Calculated properties

Task: estimate the N12 result for the (112̄0) surface plane of Cd₃HgS₂Se₂ (space group R3m) (10.5 Å thick).
Answer: theoretical electronic band gap 1.2 eV

Q: What does WC give for the (110) surface of TiVZn4 (space group P4/mmm) (5.8 Å film)?
A: The theoretical electronic band gap is 0.0 eV.

Task: estimate the DFT-r2SCAN result for the (112̄0) surface plane of Pt₂PdNi₄ (space group R3m) (4.0 Å thick).
Answer: theoretical electronic band gap 0.0 eV

Q: What does DFT-PBEsol give for the (112̄0) surface plane of ZrNb₂WN₄ (space group P3m1) (5.9 Å thick)?
A: The theoretical electronic band gap is 0.0 eV.

Task: estimate the PBEsol+DMFT result for the (001) surface of Fe2CoPt3 (space group P2/m) (13.0 Å film).
Answer: theoretical electronic band gap 0.0 eV

Task: estimate the HISS result for Sc₂Zn (space group I4/mmm).
Answer: theoretical electronic band gap 0.0 eV

Task: estimate the SCAN+rVV10 result for the (010) surface plane of ordered Sc₀.₅In₀.₅N (space group Pmma) (8.1 Å thick) (remark: doubtful: the gap is so narrow that the bands may be crossed or inverted).
Answer: theoretical electronic band gap 0.1 eV

Q: What does Hartree-Fock give for ordered Cd₀.₂Zn₀.₈O (space group I4̄)?
A: The theoretical electronic band gap is 10.4 eV.

Task: estimate the DFT-PBEsol result for the (101̄0) surface plane of CaMgCu (space group P6̄2m) (13.0 Å thick).
Answer: theoretical electronic band gap 0.0 eV

Q: What does rVV10 give for In3Se4 (space group R-3m)?
A: The theoretical electronic band gap is 0.0 eV.
As measured, In3Se4 (phase not stated) has an optical gap of 0.55 eV (approximate, self-doped n-type).

Q: What does DFT (LDA) give for TiSnPtSe₆ (space group P312) (remark: doubtful: the gap is so narrow that the bands may be crossed or inverted)?
A: The theoretical electronic band gap is 0.1 eV.

Task: estimate the DFT-PBEsol result for the (010) surface plane of RhZn₂Ga (space group P2₁/m) (4.1 Å thick).
Answer: theoretical electronic band gap 0.0 eV

Q: What does DFT-HSE06 give for Ba₂SrAu₃O₆ (space group C2/m)?
A: The theoretical electronic band gap is 0.0 eV.

Q: What does HISS give for the (110) surface plane of Zr₄CrZn₃ (space group P4/mmm) (6.9 Å thick)?
A: The theoretical electronic band gap is 0.0 eV.

Q: What does HSE06+D3(BJ) give for TaSn₂PtSe₈ (space group Pm)?
A: The theoretical electronic band gap is 0.0 eV.

Q: What does DFT-HSE06 give for CsRbCuAuCl₆ (space group I4̄m2)?
A: The theoretical electronic band gap is 1.4 eV.

Q: What does DFT-PBEsol give for the (0001) surface plane of Pt₃Sn (space group P6₃/mmc) (9.2 Å thick)?
A: The theoretical electronic band gap is 0.0 eV.

Q: What does DFT-PBEsol give for the (110) surface of Rh8Co (space group I4/mmm) (11.3 Å film) (remark: not the ground state)?
A: The theoretical electronic band gap is 0.0 eV.

Task: estimate the DFT (LDA) result for the (010) surface plane of MnFe₄PtNi₂ (space group Cm) (6.8 Å thick).
Answer: theoretical electronic band gap 0.0 eV

Q: What does DFT-r2SCAN give for the (110) surface plane of PdAl₂ (space group Fm3̄m) (18.7 Å thick)?
A: The theoretical electronic band gap is 0.0 eV.

Q: What does HSEsol give for Ca₂VO₄ (space group Pbam)?
A: The theoretical electronic band gap is 3.0 eV.

Task: estimate the DFT-HSE06 result for PbSe₂ (space group Pa3̄).
Answer: theoretical electronic band gap 0.9 eV

Task: estimate the LAK result for MgSc₂Si₂ (space group P4/mbm).
Answer: theoretical electronic band gap 0.0 eV

Task: estimate the r2SCAN+D4 result for the (11-20) surface of BaMgAu2Al2 (space group P-3m1) (6.7 Å film).
Answer: theoretical electronic band gap 0.0 eV

Q: What does DFT-PBEsol give for CsCl-type ScCo?
A: The theoretical electronic band gap is 0.0 eV.
Experimentally, it has a band gap of 0 eV (CsCl type, a metal, no gap).

Task: estimate the HISS+SOC result for Ge₂SbTe₃ (space group P2₁/m).
Answer: theoretical electronic band gap 0.0 eV

Task: estimate the DFT-HSE06 result for GdPtAl4Ge2 (space group C2/m).
Answer: theoretical electronic band gap 0.0 eV

Task: estimate the DFT-HSE06 result for the (110) surface plane of Ti₂MoFe (space group P4/mmm) (4.3 Å thick).
Answer: theoretical electronic band gap 0.0 eV

Q: What does WC give for NiCu₃ (space group R3̄m)?
A: The theoretical electronic band gap is 0.0 eV.
When Cu0.75Ni0.25 (alloy, Fm-3m) is measured, the band gap is 0 eV (metallic, no gap).

Task: estimate the HSE12 result for the (11-20) surface of In4AlN2As3 (space group R3m) (3.9 Å film).
Answer: theoretical electronic band gap 2.8 eV

Task: estimate the DFT-r2SCAN result for Fr₂ZnCdSb₂ (space group Amm2) (remark: doubtful: so small a gap may close between the k-points).
Answer: theoretical electronic band gap 0.0 eV

Task: estimate the DFT-HSE06 result for the (100) surface plane of TaNb₂C₃ (space group P4/nmm) (7.9 Å thick).
Answer: theoretical electronic band gap 0.0 eV